{"formula": "indium nitride (InN)", "sg": "P4₂/mnm, no. 136", "case": "(100) slab", "xc": "r²SCAN+rVV10", "VBM depth below vacuum [eV]": 5.29}
{"formula": "Ni₁₁CuIn₂AlTe₂", "sg": "I4mm, no. 107", "xc": "DFT-r2SCAN", "incompressibility [GPa]": 125}